Simulation summary

formula  symmetry  system  expt.  method  remark  result
hexagonal SrNiO3  P63/mmc  at 9 GPa  -  HSE06 hybrid DFT  -  onset of strong absorption (10 per μm) 3.488 eV; refractive index at 193 nm 1.223
trigonal ordered Ti$_{0.5}$Zr$_{0.5}$S$_{1.75}$Se$_{0.25}$  P3m1, No. 156  -  -  HSE03  -  onset of strong absorption (10 per μm) 1.770 eV; reflectance at 589 nm 39.97 %; refractive index at 589 nm 4.073; extinction coefficient at 589 nm 1.186; refractive index at 193 nm 1.943; extinction coefficient at 193 nm 1.821
orthorhombic hafnium germanate  Cmmm, No. 65  -2.4% biaxial strain parallel to (100)  -  HSE06 hybrid DFT  -  onset of strong absorption (10 per μm) 6.698 eV; reflectance at 589 nm 10.36 %; refractive index at 589 nm 1.949; extinction coefficient at 589 nm 0.000; refractive index at 193 nm 2.299; extinction coefficient at 193 nm 0.115
monoclinic CuBSSe  Cc, No. 9  +1.6% biaxial strain parallel to (100)  -  mBJ  -  onset of strong absorption (10 per μm) 3.029 eV; reflectance at 589 nm 25.07 %; refractive index at 589 nm 3.006; extinction coefficient at 589 nm 0.001; refractive index at 193 nm 2.753; extinction coefficient at 193 nm 1.369
orthorhombic ordered Mg$_{0.75}$Hg$_{0.25}$Se$_{0.5}$Te$_{0.5}$  Amm2, No. 38  -  -  sX-LDA  -  onset of strong absorption (10 per μm) 2.550 eV; reflectance at 589 nm 21.25 %; refractive index at 589 nm 2.690; extinction coefficient at 589 nm 0.215; refractive index at 193 nm 2.155; extinction coefficient at 193 nm 1.845
rhombohedral MnAg$_2$TeO$_6$  R3, No. 146  -  -  HSE06 hybrid DFT  -  onset of strong absorption (10 per μm) 3.008 eV; reflectance at 589 nm 17.70 %; refractive index at 589 nm 2.453; extinction coefficient at 589 nm 0.000; refractive index at 193 nm 1.915; extinction coefficient at 193 nm 1.016
orthorhombic chromium disilicide  Fddd, No. 70  +3.38% shear, axes [010] and [100]  CrSi2 (P6222): refractive index 5.697 (at 13776 nm, polycrystalline film)  TASK  -  onset of strong absorption (10 per μm) 1.124 eV; reflectance at 589 nm 50.84 %; refractive index at 589 nm 4.850; extinction coefficient at 589 nm 2.289; refractive index at 193 nm 2.959; extinction coefficient at 193 nm 3.265
AgAuSiSSe2  P21  -  -  SG4  doubtful: the cells may differ in a second way, such as a distortion that only some of them made, so their differences needn't come from the stated change  onset of strong absorption (10 per μm) 2.636 eV; reflectance at 589 nm 24.38 %; refractive index at 589 nm 2.949; extinction coefficient at 589 nm 0.071; refractive index at 193 nm 1.703; extinction coefficient at 193 nm 1.641